First-principles data

Within PBEsol, Mg₄Sn₃SiN₈ [P3m1] is found to have a bulk modulus of 130 GPa.
A neutral W vacancy in hexagonal WO3 [P6/mmm] (24-atom cell) was studied in LDA (remark: doubtful: the moment doesn't fit the electron count, so bands are partly filled on this k-mesh), where its calculated gap between filled and empty levels equals 0.000 eV.
Cs₂HF(112̄0) surface [R3̄m] (d_slab = 8.6 Å) was studied in SevenNet-0+D3(BJ) (machine-learned potential), where its surface energy equals 0.3 J/m².
Within r2SCAN, Zr replacing Y in elpasolite Rb₂NaYF₆ (1 in every 4 substituted) is found to have a lattice constant a of 8.794 Å and a mean distance from the doped site to its 6 nearest neighbours of 2.121 Å.
A neutral native Si interstitial in alpha-silicon nitride (28-site supercell, μ_N at the N-rich limit) was studied in PBEsol (remark: doubtful: it includes the strain energy of another functional's geometry), where its formation energy equals 8.1 eV.
Within PET-OMAD-S (machine-learned potential), PtAuSn₂ [P3̄m1] is found to have a volume of 21 Å³ per atom.
Within PBE, a sheet of hexagonal gallium(II) sulfide (2-layer slab) is found to have a calculated smallest direct gap of 2.257 eV. In experiments on bulk GaS (hexagonal layered, P63/mmc), the smallest direct gap is 3.1 eV.
Within PBEsol, the (001) surface of NaLiV2O6 [C2/c] (5.4 Å film) is found to have a surface energy of 0.4 J/m².
Within PET-OMAD-S (machine-learned potential), MgIn2HfO6 [P-3m1] is found to have a volume of 13 Å³ per atom.
Cd substituting for Li in LiNi2Tl [P63/mmc] (1 in 6) was studied in PBE (remark: doubtful: it includes the strain energy of another functional's geometry), where its substitution energy equals 0.6 eV.
A neutral In-on-As antisite defect (site 1 of 4) in In₅As₄Sb [Cm] (30-site supercell) was studied in WC, where its net spin moment of the cell equals 0.099 μB and its largest spin moment on one atom equals 0.015 μB.
ScGa(110) surface [Pm3̄m] (d_slab = 14.2 Å) was studied in PBEsol, where its calculated band gap equals 0.0 eV.
Y replacing Th in ThGa₂ [P6/mmm] (1 in every 8 substituted) was studied in r2SCAN, where its substitution energy equals -0.1 eV.
Within r2SCAN, rock-salt KCl [Fm-3m] is found to have a static dielectric constant of 5. In experiments on it, the static permittivity is 5.03 (298 K, at 10 kHz).
aluminum antimonide(110) surface (d_slab = 6.5 Å) was studied in PET-OMAD-S (machine-learned potential), where its surface energy equals 0.6 J/m².
Within PBEsol, a neutral missing C atom (site 3 of 4) in ZrTa₇C₈ [I4/mmm] (32-site supercell) is found to have a density of states within about 0.4 eV of the Fermi level of 0.328 states/eV per atom.
CuAl₄(001) surface [Immm] (d_slab = 14.0 Å) was studied in RPBE+D3, where its work function equals 3.9 eV.
rock-salt titanium carbide(110) surface [Fm3̄m] (d_slab = 7.7 Å) was studied in LDA, where its work function equals 4.4 eV. Experimentally, it has a work function of 3.7 eV ((110) face).
Ca₃Hf₃Sn₂C₂ [P4̄m2] was studied in LDA (remark: doubtful: the average over energy may be far from the value at the Fermi level itself, and can even change the other way), where its density of states within about 0.4 eV of the Fermi level equals 0.488 states/eV per atom.
Within HSE06@PBE, hexagonal yttrium oxide(112̄0) surface [P3̄m1] (d_slab = 7.3 Å) is found to have a calculated smallest direct gap of 4.342 eV. Experimentally, bulk Y2O3 (Ia-3) has a band gap of 5.6 eV (approximate).
Within PET-MAD-S 1.6 (machine-learned potential), Ge₅S₂Te₃ [Cm] is found to have a volume of 26 Å³ per atom.
Within PBEsol, a (001) film of TiCu₂ (thickness ≈ 9 Å, indices referred to the ordered cell, Co substituted for the outermost Cu) is found to have a mean distance to the nearest neighbour of 2.353 Å, a height between the outermost atoms of 6.658 Å and a distance from a replaced site to the nearest atom of the rest of the film of 2.263 Å.
ZrTiGe₂Si₂(110) surface [F222] (d_slab = 6.5 Å) was studied in r2SCAN+rVV10, where its work function equals 4.4 eV.
Within PBEsol, CsRbO₂ [Imm2] is found to have a density of 4.397 g/cm³, a mean distance to the nearest neighbour of 2.176 Å, a mean distance from Cs to its 6 nearest neighbours of 2.921 Å and a mean distance from Rb to its 6 nearest neighbours of 2.879 Å.